Computed values

Formula	Space group	System	Theory	Result
HfZrTiN3	Imm2	(001) biaxial strain, ε = -0.8%	LDA	near-Fermi-level density of states (DOS, window half-width ≈ 0.2 eV) 0.383 states/eV per atom
MoSeTe	-	nanosheet	LDA	work function 4.87 eV
W2ZrN3	P3m1	-	PET-OMAD-S (machine-learned potential)	ΔE_f -0.49 eV/atom
costibite CoSbS	Pmn21	-	GGA-PBEsol	near-Fermi-level density of states (DOS, window half-width ≈ 0.2 eV) 0.172 states/eV per atom